DFT results

* Ir$_3$Si$_2$ (P-3m1, No. 164): LDA G 116 GPa, elastic modulus 307 GPa
* VFeB (Pnma): r²SCAN G 181 GPa, elastic modulus 439 GPa
* ZnAl$_2$GeN$_4$ (Pmn2$_1$, No. 31): r2SCAN+rVV10 G 117 GPa, elastic modulus 294 GPa
* CaLaPt (Pnma): r²SCAN G 17 GPa, elastic modulus 47 GPa
* Ta$_{24}$W$_7$Co (Fmmm, No. 69): r²SCAN G 73 GPa, elastic modulus 198 GPa
* ScGe$_3$ (Cmcm, No. 63): GGA-PBEsol G 60 GPa, elastic modulus 146 GPa
* La$_2$YAs$_2$ (P4/mbm, No. 127): r²SCAN G 37 GPa, elastic modulus 94 GPa
* Ni2TiSn (Fm-3m): r2SCAN+rVV10 G 49 GPa, elastic modulus 134 GPa
* Ag$_2$BeSnSe$_4$ (I-4, No. 82): r2SCAN+rVV10 G 16 GPa, elastic modulus 43 GPa
* Mn$_5$Fe (P4/mmm, No. 123): r²SCAN G 54 GPa, elastic modulus 133 GPa
* tricadmium silicate (P4/nmm, No. 129): r²SCAN G 45 GPa, elastic modulus 121 GPa
* CdGa$_4$P$_4$S (R3m, No. 160): r²SCAN G 46 GPa, elastic modulus 117 GPa
* Sr$_2$AuP (R-3m, No. 166): r2SCAN+rVV10 G 21 GPa, elastic modulus 52 GPa
* NaCl-type scandium monoselenide: GGA-PBEsol G 44 GPa, elastic modulus 114 GPa
* Ho$_4$PdGa$_{12}$ (Im-3m, No. 229): r²SCAN G 60 GPa, elastic modulus 146 GPa
* bismuthyl nitrate (Aem2, No. 39): r2SCAN+D4 G 21 GPa, elastic modulus 52 GPa